r2SCAN+rVV10//rev-vdW-DF2 gives the reaction Ru(hfac)2(CO)2(g) + 6 NH3(g) → Ru(s) + 6 HCN(g) + 6 CO(g) + H2(g) + 12 HF(g) (hfac: hexafluoroacetylacetonate) (remark: this method missed its lab check, putting depositions too far uphill) an electronic energy of reaction of 14.91 eV, a reaction free energy at 200 °C with each gas at 1 bar of -0.17 eV, a reaction free energy at 300 °C with each gas at 1 bar of -2.97 eV and a reaction free energy at 400 °C with each gas at 1 bar of -5.77 eV.

DD-PBE0 on HSE06 geometries predicts that an O–Si defect pair (ON–SiB) in h-BN (at the measured lattice, charge +1, spin 1/2, about Cs symmetry, nucleus: B with 3 N at 1.44 to 1.46 Å, 3.13 Å from the atom with the most spin) has a ¹¹B isotropic HFCC of -0.87 MHz, an A_dip(¹¹B) (A∥ = A_iso + 2A_dip) of 1.05 MHz, a nuclear quadrupole coupling constant of ¹¹B of 3.76 MHz and an integrated spin magnetization in the atom's Voronoi volume of 0.020 electrons.

r²SCAN predicts that a Zn atom (bonded to 3 O; 3.91 Å from the defect) at an O vacancy holding one H (charge -1; as H on metal; the missing O was bonded to 4 Zn; nearest metals Zn at 1.6 Å, Zn at 1.8 Å, Zn at 1.8 Å, Zn at 2.5 Å and Zn at 3.4 Å) in amorphous Ga-Zn-O with Ga:Zn = 1:5 (remark: such values missed their lab check; a learned potential made the glass; metals trap two of the electrons, and in HSE06 such forms are almost never as stable as charge +1) has a ⁶⁷Zn NQCC (C_Q) of 49.5 MHz and an EFG asymmetry parameter η of 0.51.

TASK predicts that fluorine interstitial close to the amorphous Al2O3/amorphous InGaZnO4 interface (0.2 Å inside a-Al2O3 from interface 1, Al coordination number 2 (q = +1) and 3 (q = -1)) (remark: one site in one model; shallow levels aren't counted) has a thermodynamically stable charge state for all Fermi levels in the gap of amorphous InGaZnO4 of -1 e.

HSE06 gives Si on Hf's site next to a vacancy of O in HfZrO4 (Pc) (on the O site with 2 Hf + 1 Zr neighbours at a mean 2.11 Å, net spin 0 μB at charge +2 and 1 μB at charge +1) (remark: one charge is never the lowest (negative U); the host also self-traps holes; such energies were too low in their lab check) an Eem^vert (h⁺ capture, initial q = +1) of 2.96 eV and a vertical excitation energy from the VBM to the defect level, initial charge state +2 of 5.38 eV.

LAK on r2SCAN geometries gives a Ga atom (bonded to 5 O at 1.88 to 2.08 Å) in amorphous Ga-Zn-O with Ga:Zn = 1:1 (defect-free, melt-quenched sample 6) (remark: such values missed their lab check; a learned potential made the glass) a NQCC C_Q for Ga-71 of -12.9 MHz.

rev-vdW-DF2 predicts that the elementary step MoBr4* → MoBr3* + Br* on the Si termination of tetragonal MoSi2(112) at 8.1 nm⁻² Cl precoverage (surface cell area 1.24 nm²) (remark: this method missed its lab check on clean surfaces' barriers; the layer has a lower arrangement that the search missed; the saddle has no imaginary mode on a rigid slab; the surface itself rearranges; the layer rearranges into a higher form than its reference, and a lower one may exist; may include a further rebuilding of the surface) has a saddle-point energy with respect to the gaseous reactant of 0.72 eV.

PBE0-D3(BJ)/SMD//B3LYP-D4 with 12 explicit outer waters predicts that the aqueous equilibrium [Sn(C6H6O7)(H2O)2] ⇌ [Sn(C6H5O7)(H2O)]⁻ + H2O + H⁺ (ligand, in any protonation state: citrate) (remark: the same calculation in ωB97M-V/SMD missed its lab check; the method's mean absolute error on like measurements is 2.2 log units) has an acid ionization constant (pK_a) at 25 °C of 1.4.

RPBE gives Ag substituting for Cu at the Σ5 (310)[001] symmetric tilt grain boundary in fcc Cu (one Ag atom per 0.20 nm² of boundary, pulled along its normal at 0 K with the lateral lattice held, 40-site bicrystal 3.6 Å across at its narrowest with boundaries 12 Å apart, strain counted from the clean bicrystal's length, tension positive) (remark: not fully relaxed) a normal stress σ at a strain of 18% of 8.7 GPa.

r2SCAN+rVV10 predicts that HF-exposed β-Si3N4(0001) with 6.0 OH/nm² and 6.0 NH/nm², after 4.0 HF/nm² had adsorbed (1.50 nm² surface cell) (remark: a rebuilt layer, which a real surface needn't reach; from a provisional projection; the starting surface has a lower form) has a mean ICOHP per H-N bond, added H with 1 N neighbors of -8.93 eV and an avg. H-N bond order from ICOBI, added H on 1 N of 0.87.

r²SCAN gives a Zn atom (bonded to 4 O; 3.06 Å from the defect) at interstitial H (charge -1; as a hydroxyl; nearest metals Zn at 2.4 Å, Ga at 2.4 Å, In at 2.6 Å, In at 2.8 Å and Zn at 3.0 Å) in a-InGaZnO (In:Ga:Zn = 2:1:3) (remark: such values missed their lab check; a learned potential made the glass; metals trap two of the electrons, and in HSE06 such forms are almost never as stable as charge +1) a ⁶⁷Zn NQCC (C_Q) of -16.1 MHz and an EFG asymmetry parameter η of 0.71.

HISS gives oxygen interstitial close to the amorphous ZrO2/amorphous Al2O3 interface (host: amorphous Al2O3, depth from interface 1: 1.5 Å, coordination at charge +2: 1 Al + 3 Zr, at charge -2: 3 Al + 1 Zr) (remark: one site in one model; a metastable level in HSE06; not converged with the cell's size; the same calculation in HSE06 missed its lab check) a defect level (0/-1) above EV of a-ZrO2 of 3.10 eV.

LAK + Landauer transport gives Ru at the Σ3 (112)[1-10] symmetric tilt grain boundary in fcc Rh (substituting for Rh, 1.41 solute atoms per nm²) (remark: the same calculation in r2SCAN missed its lab check on pure metals' clean boundaries; the solute hardly binds there; the solute's site lies off the boundary plane; may not be converged) a RA_doped − RA_clean of 0.012 fΩ m², an areal resistance of 0.359 fΩ m², a mean electron reflection probability of 45.6 % and a G/A (Landauer) of 1.269 ×10¹⁵ S/m².

r²SCAN gives an Sb atom inserted into amorphous Cu50Zr50 (inserted into the largest voids, then relaxed, average over sites) (remark: a learned potential made the glass) a Bader charge of Sb at its equilibrium site of -1.22 e, a VB(Sb), relaxed site of 26.5 Å3, an on-site magnetic moment of antimony in its relaxed configuration of 0 μ_B and a distance from Sb to its nearest neighbor at rest of 2.63 Å.

r2SCAN-D4//ωB97X-D3(BJ) predicts that an intermediate of the gas-phase ligand exchange Sc(N(CH3)2)3 + BH3 → ScH(N(CH3)2)2 + BH2N(CH3)2 (singlet state, after bond formation but before bond cleavage) (remark: not checked against measurements) has an enthalpy relative to the separated reactants at 298 K of -247.8 kJ mol⁻¹.

r²SCAN predicts that InSb (F-43m) with Ge on 3.12% of the In sites (4.5×10²⁰ cm⁻³) (periodic array of neutral dopants, at the undoped r2SCAN+rVV10 lattice, no spin-orbit coupling) (remark: the same calculation in HSE06 missed its lab check) has a computed Eg(charged) − Eg(neutral) for the undoped host with as many extra electrons in jellium of -0.002 eV.